Computed values

We ran DFT-HSE06 on Si on In's site next to a vacancy of In in CuAu-I ordered InGaAs2 (P-4m2) (an ordered alloy) and found that its net spin moment (charge -1) is 1 μB and its net spin moment (charge -2) is 0 μB. We ran DFT-HSE06 on the H_i-S_O associate in monoclinic hafnium(IV) oxide (P21/c, no. 14) (remark: a level of S_O–H_i may be missing) and found that its net spin moment (charge +3) is 0 μB, its net spin moment (charge +1) is 0 μB and its net spin moment (charge -1) is 0 μB.